Simulation summary

Formula & Symmetry & Case & Functional & Volume [Å³ per atom] \\
\hline
IAtCl2 & P-1 & at 1 GPa & HSE06+D3 & 34.2 \\